1. CuAl2 (I4/mcm), La on Al's site: r2SCAN μ(La) 0 μB, V_rel 23.1 Å³, closest La-Cu contact 2.93 angstrom, closest La-Al contact 2.96 angstrom
2. Mo3Al (#223), La diffusion by exchange with a vacancy, occupying the Mo lattice site, associated with a missing Mo atom: r2SCAN transition-state lanthanum magnetic moment 0 μB, transition-state relaxation volume 13.4 Å³, shortest La-Mo interatomic distance at the saddle point 2.47 angstrom, shortest La-Al interatomic distance at the saddle point 2.82 angstrom